Calculated properties

We ran derived from the RPA on formation and cohesion (on r2SCAN's orbitals) on corundum-type Mg$_4$Nb$_2$O$_9$ and found that its formation energy per O atom by the RPA is -4.97 eV.

We ran derived from the RPA on formation and cohesion (on r2SCAN's orbitals) on dolomite-type B$_2$MgO$_6$Sn and found that its formation energy per O atom by the RPA is -4.29 eV.

When B$_2$O$_6$ScY (No. 148) is calculated with derived from the RPA on formation and cohesion (on r2SCAN's orbitals), the formation energy per O atom by the RPA is -5.59 eV.

We ran derived from the RPA on formation and cohesion (on r2SCAN's orbitals) on Ba$_2$HfO$_4$ (No. 139) and found that its formation energy per O atom by the RPA is -6.03 eV.